Task: estimate the TM result for MnZn2 in P4/mmm (remark: not the ground state).
Answer: enthalpy of formation 0.28 eV per atom

Task: estimate the r²SCAN result for orthorhombic calcium sulfide (CaS2) in Pna21.
Answer: enthalpy of formation -1.55 eV per atom

Task: estimate the GGA-PBEsol result for rhombohedral BAl6As6Sb in R3m.
Answer: enthalpy of formation -0.20 eV per atom

Task: estimate the rSCAN result for MoFeGa in I4mm (remark: doubtful: it includes the strain energy of another functional's geometry).
Answer: enthalpy of formation 0.09 eV per atom

Task: estimate the BEEF-vdW result for tetragonal intermetallic Ti5Zn2Al in I4/mmm.
Answer: enthalpy of formation -0.23 eV per atom

Task: estimate the PET-OMat-S (machine-learned potential) result for orthorhombic intermetallic Cs2PdBi2 in Cmcm.
Answer: enthalpy of formation -0.37 eV per atom

Q: What does PET-OMat-S (machine-learned potential) give for monoclinic intermetallic Ir2Co2NiAl5 in C2/m?
A: The enthalpy of formation is -0.73 eV per atom.

Q: What does PET-OMat-S (machine-learned potential) give for YFe in P63/mmc?
A: The enthalpy of formation is 0.07 eV per atom.

Task: estimate the HSE result for orthorhombic intermetallic Ta2NbW5 in Cmmm.
Answer: enthalpy of formation -0.08 eV per atom

Task: estimate the r²SCAN result for rhombohedral intermetallic Au2Cu3 in R-3m.
Answer: enthalpy of formation 0.05 eV per atom

Task: estimate the GAM result for hexagonal silver silicide (Ag2Si3) in P63/mmc (remark: doubtful: it includes the strain energy of another functional's geometry).
Answer: enthalpy of formation 0.58 eV per atom

Task: estimate the r²SCAN result for tetragonal intermetallic Al5MoRh4 in P4/mmm.
Answer: enthalpy of formation -0.94 eV per atom